Simulation summary

Within PBEsol on r2SCAN+rVV10 geometries, the anatase polymorph of TiO<sub>2</sub> with 2 La and 1 W incorporated substitutionally at Ti sites for every 16 formula units (most favorable arrangement found, P1 symmetry, no external stress, a ≤ b in the ideal anatase frame) (remark: not checked against measurements) is found to have a mean Born effective charge of La along a of 4.05 e, a mean Born effective charge of La along b of 4.55 e, a mean Born effective charge of La along c of 5.06 e, a mean Born effective charge of O along a of -3.06 e, a mean Born effective charge of O along b of -2.97 e and a mean Born effective charge of O along c of -2.67 e. InGaZnO4 (R3m) with La on 6.25% of the Zn sites (7.7×10²⁰ cm⁻³) (crystal with Ga and Zn in separate layers, periodic array of neutral dopants, at the undoped r2SCAN lattice, no spin-orbit coupling) was studied in LAK on r2SCAN geometries (remark: not checked against measurements), where its Fermi level above the conduction band edge equals 0.945 eV. The P–Fe complex (P<sub>N</sub>–Fe<sub>Ga</sub>) in GaN (charge +1, spin 2, about C3v symmetry, nucleus: N with 1 Fe at 1.91 Å and 3 Ga at 1.96 to 1.98 Å, 1.91 Å from the atom with the most spin, mean of 3 alike) was studied in HSE06 (remark: may be spin-contaminated), where its isotropic ¹⁴N hyperfine coupling a equals 3.95 MHz, its axial ¹⁴N hyperfine coupling b (A∥ = a + 2b) equals 0.84 MHz, its quadrupole coupling eQVzz/h of ¹⁴N equals 0.65 MHz, its field-gradient asymmetry η equals 0.75, its net spin on the atom (in its Voronoi cell) equals 0.128 electrons and its net s spin on the atom (in its PAW sphere) equals 0.006 electrons. vapor-phase SiF2 insertion into a bond of SiH2I2 producing SiH2ISiF2I was studied in ωB97X-D3(BJ), where its reaction entropy at 298 K and 1 bar equals -158.7 J/(mol K) and its zero-point contribution to the reaction enthalpy equals 6.3 kJ/mol.